compound, symmetry, system, method, remark, ΔE_sub [eV]
Pd2TlSe3 (palladium thallium selenide), No. 164, "Co substituting for Pd (6-fold site), 1/12 substitution", HSE, doubtful: it includes the strain energy of another functional's geometry, 0.33
Y2PdAu3Ga4, C222, "Pb substituting for Ga (site 2 of 3), 1 in 12", PET-OMat-S (machine-learned potential), -, 1.09